{"compound": "K2TiBr2Cl4", "space_group": "I4/mmm", "method": "r2SCAN with spin–orbit coupling", "valence-band spin splitting Δv [meV]": 0.00, "valence-band spin-splitting constant [eV Å]": 0.00, "magnitude of the conduction-band spin splitting [meV]": 0.00, "CB spin-splitting coefficient α [eV Å]": 0.00}
{"compound": "CsCuHfSe2S", "space_group": "Cmcm, #63", "method": "r2SCAN with spin–orbit coupling", "valence-band spin splitting Δv [meV]": 0.00, "valence-band spin-splitting constant [eV Å]": 0.00, "magnitude of the conduction-band spin splitting [meV]": 0.00, "CB spin-splitting coefficient α [eV Å]": 0.00}
{"compound": "cadmium phosphite", "space_group": "R-3, #148", "method": "r2SCAN with spin–orbit coupling", "valence-band spin splitting Δv [meV]": 0.00, "valence-band spin-splitting constant [eV Å]": 0.00, "magnitude of the conduction-band spin splitting [meV]": 0.00, "CB spin-splitting coefficient α [eV Å]": 0.00}
{"compound": "Rb3InH6", "space_group": "Cmc21", "method": "r2SCAN with spin–orbit coupling", "valence-band spin splitting Δv [meV]": 0.00, "magnitude of the conduction-band spin splitting [meV]": 0.00}
{"compound": "potassium silver carbonate", "space_group": "Pcca, #54", "method": "r2SCAN with spin–orbit coupling", "valence-band spin splitting Δv [meV]": 0.00, "valence-band spin-splitting constant [eV Å]": 0.00, "magnitude of the conduction-band spin splitting [meV]": 0.00, "CB spin-splitting coefficient α [eV Å]": 0.00}
{"compound": "Cs2RbK2CuSb2", "space_group": "R-3m", "method": "r2SCAN with spin–orbit coupling", "valence-band spin splitting Δv [meV]": 0.00, "valence-band spin-splitting constant [eV Å]": 0.00, "magnitude of the conduction-band spin splitting [meV]": 0.00, "CB spin-splitting coefficient α [eV Å]": 0.00}
{"compound": "NbIBr3", "space_group": "Immm, #71", "method": "r2SCAN with spin–orbit coupling", "valence-band spin splitting Δv [meV]": 0.00, "valence-band spin-splitting constant [eV Å]": 0.00, "magnitude of the conduction-band spin splitting [meV]": 0.00, "CB spin-splitting coefficient α [eV Å]": 0.00}
{"compound": "C30H38S12", "space_group": "P-1", "method": "r2SCAN with spin–orbit coupling", "valence-band spin splitting Δv [meV]": 0.00, "valence-band spin-splitting constant [eV Å]": 0.00, "magnitude of the conduction-band spin splitting [meV]": 0.00, "CB spin-splitting coefficient α [eV Å]": 0.00}
{"compound": "wurtzite indium nitride", "space_group": "P63mc, #186", "method": "r2SCAN with spin–orbit coupling", "valence-band spin splitting Δv [meV]": 1, "magnitude of the conduction-band spin splitting [meV]": 0.00, "CB spin-splitting coefficient α [eV Å]": 0.21}
{"compound": "YTiO3Br", "space_group": "C2/m, #12", "method": "r2SCAN with spin–orbit coupling", "valence-band spin splitting Δv [meV]": 0.00, "valence-band spin-splitting constant [eV Å]": 0.00, "magnitude of the conduction-band spin splitting [meV]": 0.00, "CB spin-splitting coefficient α [eV Å]": 0.00}
{"compound": "RbAgSe", "space_group": "P63/mmc, #194", "method": "r2SCAN with spin–orbit coupling", "valence-band spin splitting Δv [meV]": 0.00, "valence-band spin-splitting constant [eV Å]": 0.00, "magnitude of the conduction-band spin splitting [meV]": 0.00, "CB spin-splitting coefficient α [eV Å]": 0.00}
{"compound": "Ag2CuAlF6", "space_group": "C2/m, #12", "method": "r2SCAN with spin–orbit coupling", "valence-band spin splitting Δv [meV]": 0.00, "valence-band spin-splitting constant [eV Å]": 0.00, "magnitude of the conduction-band spin splitting [meV]": 0.00, "CB spin-splitting coefficient α [eV Å]": 0.00}